Simulation summary

CsRh8Al6Te2 in P4/mmm, no. 123 / DFT (r2SCAN) / surface energy of the most stable facet and termination 0.24 J m-2 / Φ (lowest-energy face, lowest-energy termination) 0.98 eV
KHf2S4 in P21/m, no. 11 / DFT (r2SCAN) / surface energy of the most stable facet and termination 0.20 J m-2
CaNbO3 in Pnma, no. 62 / DFT (r2SCAN) / surface energy of the most stable facet and termination 0.35 J m-2 / Φ (lowest-energy face, lowest-energy termination) 2.46 eV
CaHf3N4 in Cmmm / DFT (PBEsol) / surface energy of the most stable facet and termination 1.02 J m-2 / Φ (lowest-energy face, lowest-energy termination) 1.53 eV
BaZr12C9O6 in C2/m, no. 12 / DFT (r2SCAN) / surface energy of the most stable facet and termination 0.61 J m-2 / Φ (lowest-energy face, lowest-energy termination) 1.39 eV
W42Tc6Si11 in P4mm, no. 99, element: Si / DFT (r2SCAN) / surface energy of the most stable facet and termination 2.76 J m-2 / Φ (lowest-energy face, lowest-energy termination) 5.12 eV / exposed Si fraction on the most stable surface (top view) 91 %
Fe7Rh2Ga in P4/mmm, no. 123, element: Rh / DFT (r2SCAN) / surface energy of the most stable facet and termination 1.87 J m-2 / Φ (lowest-energy face, lowest-energy termination) 3.92 eV / exposed Rh fraction on the most stable surface (top view) 0.00 %
Ba2YIn2O3 in P4/nmm, no. 129 / DFT (r2SCAN) / surface energy of the most stable facet and termination 0.70 J m-2